{"formula": "NaMo3Se3", "sg": "P63/m", "case": "(0001) surface, 11.3 Å film", "xc": "PET-OMAD-S (machine-learned potential)", "E_surf [J/m^2]": 1.0}
{"formula": "(100)-oriented PbSnS2 surface", "sg": "C2/m, monoclinic", "case": "t_film = 8.2 Å", "xc": "PBE", "E_surf [J/m^2]": 0.2}
{"formula": "(001)-oriented CoPtSi2 surface", "sg": "P2_1, monoclinic", "case": "t_film = 9.4 Å", "xc": "PBEsol", "mean density of states in a window of roughly ±0.2 eV centred on EF [states/eV per atom]": 0.571}
{"formula": "(010)-oriented WMo2AlN4 surface", "sg": "Cm, monoclinic", "case": "t_film = 4.6 Å", "xc": "PET-OMat-S (machine-learned potential)", "E_surf [J/m^2]": 1.2}
{"formula": "(11-20)-oriented PdNiSi surface", "sg": "P3m1, trigonal", "case": "t_film = 4.0 Å", "xc": "r²SCAN", "workfunction [eV]": 4.6}
{"formula": "1T-tantalum disulfide", "sg": "P-3m1, trigonal", "case": "two-dimensional (2D) nanosheet, 5L", "xc": "PBE", "mean density of states in a window of roughly ±0.2 eV centred on EF [states/eV per atom]": 0.476}
{"formula": "(11-20)-oriented MgZrN2 surface", "sg": "R-3m, rhombohedral", "case": "t_film = 8.0 Å", "xc": "rVV10", "conduction band minimum below the vacuum level [eV]": 3.2}
{"formula": "HfZrTi2O8", "sg": "C222, orthorhombic", "xc": "HSE06", "calculated energy gap [eV]": 3.7}
{"formula": "Pb5S2Se2Te", "sg": "R-3m", "case": "(11-20) surface, 8.6 Å film", "xc": "HSE03", "conduction band minimum below the vacuum level [eV]": 3.4}
{"formula": "CoTc3", "sg": "Pm-3m, cubic", "xc": "MACE-MPA-0 (machine-learned potential)", "enthalpy of formation [eV per atom]": 0.0}
{"formula": "KAgAlF5", "sg": "Pmmm, orthorhombic", "xc": "PBE+D3(BJ)", "enthalpy of formation [eV per atom]": -2.7}
{"formula": "(11-20)-oriented CdSnPAs surface", "sg": "R3m, rhombohedral", "case": "t_film = 4.2 Å", "xc": "PBEsol", "calculated Eg (direct) [eV]": 1.326}